DFT results

Task: estimate the DFT (PBEsol) result for intermetallic TaIrAu (space group Imm2, orthorhombic).
Answer: lowest optical-branch frequency at the BZ center (negative for an imaginary mode) 98.19 cm^-1

Q: What does GFN1-xTB (tight binding) give for ordered PbSe0.5Te0.5 (space group Pmm2, orthorhombic) (+2.4% uniaxial strain along [010])?
A: The lowest optical-branch frequency at the BZ center (negative for an imaginary mode) is -80.07 cm^-1.

Task: estimate the DFT (r2SCAN) result for the barium calcium tungsten oxide Ba2CaWO6 (space group C2/m, monoclinic) (-1% uniaxial strain along [001]).
Answer: lowest optical-branch frequency at the BZ center (negative for an imaginary mode) -26.19 cm^-1, mean electronic dielectric constant ε∞ 4.180 and polarization-averaged long-wavelength refractive index 2.045

Task: estimate the DFT (r2SCAN) result for RaPdCl6 (space group R-3m).
Answer: mh* (harmonic average over directions) 1.597 mₑ